Calculated properties

## interstitially incorporated Sb in amorphous W₃₉Si₂₃N₃₈, largest interstitial voids as initial sites, relaxed, arithmetic mean over sites
r2SCAN meta-GGA results
remark: not checked against measurements; a learned potential made the glass; the glass settled further at some sites
formation energy in the Sb-rich limit (bulk Sb reference): 1.50 eV

## regular Si-O bond near the interface of SiO2 on relaxed Si0.25Ge0.75(001), 0.4 Å into the Si0.25Ge0.75 from interface 1, total charge 0, reaction: Si-O + H2 → Si-H + H-O
HSE06 hybrid DFT results
remark: one path at one site in one model; the products have a lower arrangement; not checked against measurements
ΔEFS vs. neutral site + H₂(g): 1.44 eV

## silicon (110) terminated by hydrogen on each top silicon atom, then given 4.8 more hydrogen atoms per nm², recoil ejection of H from the surface, topmost H, bonded to 1 surface Si atom, initial velocity along the outward normal, 1.25 nm² supercell, T = 0 K
r2SCAN meta-GGA results
remark: Bader's method divides the host's own bonds unreliably
mean Bader charge on the bonded Si neighbors before the kick: 1.96 e

## insertion reaction SiHCl₃ + GeH₂ → GeH₃SiCl₃ in the gas phase
transition-state theory with Eckart tunneling on ωB97M-V//ωB97X-D3(BJ) results
remark: this method missed its lab check on rates; a lower saddle may exist; overstated, as the saddle lies below the reactants; may be far slower at low pressure
log₁₀ of the rate coefficient in cm³ molecule⁻¹ s⁻¹ at 100 °C in the high-pressure limit: -13.7
log₁₀ of the rate coefficient in cm³ molecule⁻¹ s⁻¹ at 200 °C in the high-pressure limit: -13.7
log₁₀ of the rate coefficient in cm³ molecule⁻¹ s⁻¹ at 300 °C in the high-pressure limit: -13.6
log₁₀ of the rate coefficient in cm³ molecule⁻¹ s⁻¹ at 400 °C in the high-pressure limit: -13.6

## PtAl₂ intermetallic (space group Fm3̄m), Ta diffusing by the vacancy mechanism, substitutional on the Al site, paired with V_Al
r2SCAN meta-GGA results
Bader charge on Ta at the saddle point: 1.29 e
local magnetic moment on Ta in the transition state: 0 μ_B
transition-state relaxation volume: -1.4 Å3
minimum Ta-Pt distance at the transition state: 2.52 Å
minimum Ta-Al distance at the transition state: 2.81 Å

## GaN (gallium nitride), (Li_Ga + Al_Ga) complex, net spin moment: 1 μB for charge -1, 0 μB for charge -2
HSE06 + one-dimensional multiphonon theory results
remark: the carrier changes its orbital on the way; such values missed their lab check badly, and real capture can be far faster
electron trapping cross-section at room temperature, direct multiphonon mechanism, trap charge -1 before capture: 2.2e-23 cm²
electron trapping cross-section at 450 K, direct multiphonon mechanism, trap charge -1 before capture: 2.4e-22 cm²
Cn (300 K, direct multiphonon capture, defect charge q = -1 before capture): 5.7e-16 cm³/s
activation energy of the electron capture cross-section near 300 K, charge state -1: 0.14 eV

## non-crystalline Ta₂O₅, reaction Ta-O + HCl → Ta-Cl + H-O of one molecule with one Ta-O bond, for one 1.89 Å Ta–O bond chosen for its low-energy transition state, attacked Ta coordinated by 5 O, leaving O by 2 Ta, Ta–O–Ta angle 160°
transition-state theory on r²SCAN+rVV10 results
remark: not checked against measurements; a learned potential made the glass; the search is unsure in glasses with a metal; rough, as the saddle's unstable mode wasn't resolved; the attacked bond doesn't fully break; a higher saddle may lie on the way; no tunnelling or back reaction
log10 of the rate constant in s⁻¹ from the pre-reaction complex at 400 °C: 11.1
log₁₀ of the pseudo-first-order rate constant per bond in s⁻¹, in equilibrium with gas at 1 bar and 400 °C: 2.8
log10 of the rate constant in s⁻¹ from the pre-reaction complex at 900 °C: 11.7
log₁₀ of the pseudo-first-order rate constant per bond in s⁻¹, in equilibrium with gas at 1 bar and 900 °C: 3.8

## wurtzite Al₀.₆₇Sc₀.₃₃N(0001) thin-film capacitor with its top and bottom Mo(110) electrodes shorted together, 8 cation planes thick, ordered alloy with zigzag chains of the rarer cation, bcc Mo strained to fit the film, single domain, with Si in place of all the outermost cations at its top interface, polarized away from the top interface, planes counted from the interface that the polarization points away from
r²SCAN+rVV10 results
remark: not checked against measurements; an interface reacted
out-of-plane polar cation–anion displacement δz in cation plane 1: 0.29 Å
out-of-plane polar cation–anion displacement δz in cation plane 2: 0.49 Å
out-of-plane polar cation–anion displacement δz in cation plane 3: 0.52 Å
out-of-plane polar cation–anion displacement δz in cation plane 4: 0.52 Å
out-of-plane polar cation–anion displacement δz in cation plane 5: 0.52 Å
out-of-plane polar cation–anion displacement δz in cation plane 6: 0.52 Å

## layered hexagonal (held flat) GaN with Sr on 8.33% of the cation sites and Hf on 8.33% of the cation sites, stress-free, one quasi-random Ga40Sr4Hf4N48 cell
HSE06 on r²SCAN+rVV10 geometries results
remark: not checked against measurements
total energy relative to the wurtzite structure: 387.1 meV per formula unit

## a-SiOₓ (x = 1.75, Si₄₀O₇₀ model), one He atom, at one cell's bottleneck, in a ring of 7 Si and 7 O atoms, centred 2.07 Å from the nearest atom of the undisturbed glass, closest contact He to O 2.28 Å
r²SCAN+rVV10 results
remark: the glass is a bond-switching model
hop length: 5.0 Å
maximum net displacement of a glass atom in the jump over the barrier: 0.1 Å
diffusion barrier of that individual hop from its less stable site, with coarser settings: 0.35 eV
Em of that single hop from its lower-energy site (coarser settings): 0.42 eV

## amorphous Ga₂O₃ (a-Ga₂O₃), quenched structure 6, no defects
r²SCAN ΔSCF results
remark: such values missed their lab check; a learned potential made the glass
average O 1s − Ga 2p core-level binding energy difference minus that of crystalline β-Ga₂O₃: -0.05 eV

## gaseous Pt(cod)F2, cod: 1,5-cyclooctadiene
ωB97X-D3(BJ) results
μ: 8.44 D

## Ni₂Si (nickel silicide) (space group Pnma), S trapped at a vacancy of Si, S in 9-fold Ni coordination
PBEsol on rescaled r²SCAN geometries results
remark: not checked against measurements; the small cell strains the interstitial, raising its energy
vacancy trapping energy of interstitial sulfur neglecting zero-point energy (positive when trapping is favorable): 4.70 eV
S–vacancy binding energy (relative to interstitial S, positive for attraction, with r2SCAN ZPE correction): 4.71 eV

## amorphous InGaZnO₄ with 6.9 OH groups/nm², surface O atom (bonded to Zn and 2 Ga, and to Hf of the adsorbate; 0.6 Å below the adsorbate-free surface's top heavy atom) beside the adsorbed product of the step O-H* + O-Hf(NEtMe)3* → (O)2Hf(NEtMe)2* + HNEtMe (earlier: Hf(NEtMe)4 binds at O-H and loses NEtMe as HNEtMe), areal coverage of 0.86 per square nanometer
r²SCAN on r²SCAN+rVV10 geometries results
remark: one small patch, and a learned potential made the glass; the surface is metastable, as it has a lower form; the product may have lower forms
ground-state partial charge on O from Bader analysis: -1.32 e
QTAIM charge of O in the presence of the core hole, including the hole's charge: -0.82 e

## HfZrO₄ (hafnium zirconium oxide) (space group Pc), Pt_Hf, polar orthorhombic phase, Hf and Zr in alternate (001) planes, charge -1, spin 1/2, about C1 symmetry, nucleus: Zr with 7 O at 2.03 to 2.28 Å, 3.22 Å from the atom with the most spin
HSE06 hybrid DFT results
remark: hardly checked against measurements for such a metal; the isotropic part is numerically unsure by about 3 MHz; the isotropic part lacks core polarization
smallest-magnitude principal value of the ⁹¹Zr hyperfine tensor: 3.30 MHz
intermediate-magnitude principal value of the ⁹¹Zr hyperfine tensor: 3.41 MHz
⁹¹Zr principal hyperfine coupling constant of largest magnitude: 3.91 MHz

## Ti2N (space group P42/mnm), Sb migration by the vacancy mechanism, on Ti's site, paired with a vacancy of Ti
r2SCAN meta-GGA results
remark: this method missed its lab check; may not be converged with the cell's size
Ea for diffusion at constant cv: 0.34 eV